Simulation summary

Compound & System & Functional & Remark & Isotropic part of the ¹H hyperfine tensor [MHz] & A$_{min}$(¹H) (hyperfine principal value of smallest magnitude) [MHz] & Intermediate-magnitude principal value of the ¹H hyperfine tensor [MHz] & ¹H hyperfine coupling tensor principal component (largest in magnitude) [MHz] \\
\hline
non-crystalline Ga-Zn oxide of metal composition Ga:Zn = 1:5 & H atom (neighbours Zn at 1.62 Å (which has 3 O), Zn at 1.73 Å (3 O); nearest O at 2.55 and 2.76 Å) at an O vacancy holding one H (charge 0; as H on metal; the missing O was bonded to 4 Zn; nearest metals Zn at 1.8 Å, Zn at 1.9 Å, Zn at 2.1 Å, Zn at 2.4 Å and Zn at 3.6 Å) & HSE06 on r2SCAN geometries & not checked against measurements; a learned potential made the glass; this form is never the stable one in HSE06 & 2.7 & 1.4 & 2.1 & 4.6 \\
amorphous oxide with a metal composition of In:Ga:Zn = 1:1:2 & H atom (neighbours Zn at 1.80 Å (which has 3 O), In at 1.87 Å (5 O), In at 2.38 Å (4 O); nearest O at 2.63 and 2.75 Å) at an O vacancy holding one H (charge 0; as H on metal; the missing O was bonded to 3 In and 1 Zn; nearest metals Zn at 1.9 Å, In at 2.0 Å, In at 2.3 Å, In at 2.6 Å and Zn at 3.7 Å) & r2SCAN meta-GGA & not checked against measurements; a learned potential made the glass; it may ionize in a larger cell; this form is never the stable one in HSE06 & 74.6 & 67.8 & 68.7 & 87.4 \\
amorphous In-Zn oxide (In:Zn = 1:3) & H atom (neighbours Zn at 1.61 Å (which has 3 O), Zn at 1.66 Å (2 O); nearest O at 2.56 and 2.63 Å) at an O vacancy holding one H (charge 0; as H on metal; the missing O was bonded to 1 In and 3 Zn; nearest metals Zn at 1.6 Å, In at 2.1 Å, Zn at 2.1 Å, Zn at 2.1 Å and Zn at 3.1 Å) & r2SCAN meta-GGA & not checked against measurements; a learned potential made the glass; it may ionize in a larger cell; this form is never the stable one in HSE06 & 163 & 161 & 163 & 167 \\
amorphous oxide with a metal composition of In:Ga:Zn = 5:1:3 & H atom (neighbours In at 1.85 Å (which has 4 O); nearest O at 2.59 and 2.70 Å) at an O vacancy with one H 2.3 Å away (charge 0; as H on metal; the missing O was bonded to 3 In and 1 Zn; the metals nearest to the vacant site are In at 1.9 Å, In at 2.0 Å, In at 2.7 Å, Zn at 2.7 Å and In at 3.4 Å) & r2SCAN meta-GGA & not checked against measurements; a learned potential made the glass; the structure isn't a minimum in HSE06; this form is never the stable one in HSE06 & 95.8 & 94.0 & 95.2 & 98.2 \\
amorphous oxide with a metal composition of In:Ga:Zn = 2:3:1 & H atom (neighbours Zn at 1.73 Å (which has 4 O), In at 1.84 Å (5 O); nearest O at 2.42 and 2.50 Å) at an O vacancy with one H 2.3 Å away (charge 0; as H on metal; the missing O was bonded to 2 In and 1 Ga; the metals nearest to the vacant site are Ga at 1.6 Å, In at 1.9 Å, In at 3.3 Å, In at 3.4 Å and Ga at 3.6 Å) & LAK on r2SCAN geometries & not checked against measurements; a learned potential made the glass; this form is never the stable one in HSE06 & 38.2 & 35.4 & 36.4 & 43.0 \\
amorphous InGaZnO4 of low density (4.75 g/cm³) & H atom (neighbours Zn at 1.77 Å (which has 3 O), In at 1.88 Å (4 O); nearest O at 2.80 and 2.83 Å) at an O vacancy with one H 3.1 Å away (charge 0; as H on metal; the missing O was bonded to 1 In, 1 Ga and 1 Zn; the metals nearest to the vacant site are In at 1.7 Å, Zn at 2.2 Å, Zn at 3.2 Å, In at 3.4 Å and Ga at 3.4 Å) & HSE06 on r2SCAN geometries & not checked against measurements; a learned potential made the glass; this form is never the stable one in HSE06 & 20.6 & 18.8 & 19.3 & 23.6 \\